- TiO2:Ga (rutile, 2 Ga_Ti + 1 V_O in 8 f.u.), (110) film commensurately strained to a MoO2 substrate, minimum-energy configuration among those examined, P1, ideal rutile axes ordered a ≤ b: DFT-LDA (remark: the same calculation in r2SCAN+rVV10 missed its lab check; for one orientation of the dopants; the cell is polar, so this may be a frozen ferroelectric's response; r2SCAN+rVV10 missed a lab check of how strain shifts anatase's soft mode; undoped rutile TiO2 comes out much too soft) soft-mode wavenumber along a 44 1/cm, soft-mode frequency ω_s in the b direction 44 1/cm, soft phonon frequency for polarization along c 170 1/cm, fraction of the a-axis ionic permittivity due to the soft mode 0.34, soft-mode fraction of the ionic dielectric tensor component ε_ion,bb 0.39, relative contribution of the soft mode to the lattice dielectric constant along c 0.11
- displacement of 2 H2O from [Sn(H2O)5]²⁺(aq) by C3H4N2(aq) to form [Sn(C3H4N2)(H2O)3]²⁺(aq), ligand, in any protonation state: pyrazole: LC-ωPBE-D3(BJ)/SMD//B3LYP-D4 with no outer waters (remark: the same calculation in ωB97M-V/SMD missed its lab check; the method's mean absolute error on like measurements is 8.8 log units) base-10 logarithm of the binding constant K at 25 °C 3.8